Computed values

- gaseous FeI2, name: iron diiodide: ωB97M-V without VV10//ωB97X-D3(BJ) (remark: not checked against measurements) static isotropic electronic polarizability α_iso 15.0 Å^3